Computed values

compound; symmetry; system; theory; volume [Å³ per atom]
Ta5Cr; P4/mmm, no. 123; -; r2SCAN+rVV10; 16.8
CaZrBi2; R-3m, no. 166; -; HSE06; 29.8
InGeS3; C2/m; -1% biaxial strain in the (001) plane; rVV10; 23.4
ordered Cd0.4Hg0.6S; R3m, no. 160; -; PBEsol; 25.1